When LuMnGa [P-62m] is calculated with DFT (r2SCAN), the volume is 19.3 Å³ per atom.
When CaVP2Se6 [P-31c] is calculated with r2SCAN+rVV10, the volume is 24.6 Å³ per atom.
When scotlandite (lead sulfite) is calculated with hybrid DFT (HSE06), the formation energy is -1.28 eV per atom. Experimentally, PbSO3 (phase not stated) has a formation enthalpy of -669.9 kJ/mol (298 K).
When Th2Bi [P4/nmm] is calculated with r2SCAN+rVV10, the shear modulus is 22 GPa and the Young's modulus is 61 GPa.
We ran a test of r2SCAN+rVV10's magnetic order (no splitting calculated) on Ba2Mn2Sb2O [#194] and found that its mean altermagnetic splitting in HSE06 is 0.000 eV.
When Li7Fe6O12F [#148] is calculated with r2SCAN+U, the magnetic moment is 0.00 μB per atom.
When AgSnF8 [#8] is calculated with DFT (PBE), the density is 3.43 g/cm³, the energy above competing phases is 22 meV/atom and the cohesive energy is 3.06 eV/atom.
When ScCrF5 [C2/c] is calculated with DFT (r2SCAN), the formation energy is -3.57 eV per atom.
We ran DFT (r2SCAN) on lanthanum metaborate [#173] and found that its shear modulus is 74 GPa and its Young's modulus is 191 GPa.
When RbZnP3O9 [#146] is calculated with DD-r2SCANH with spin-orbit coupling, the calculated band gap is 9.64 eV.
When TiVSn [#139] is calculated with DFT (r2SCAN), the formation energy is -0.20 eV per atom.
We ran DFT (r2SCAN) on Hf9Os3PtSi [P63/mmc] and found that its volume is 19.1 Å³ per atom.